Simulation summary

orthorhombic ZnK2Te2 (Ibam, orthorhombic) was studied in DFT (PBEsol), where its mean atomic volume equals 34.6 Å³ per atom.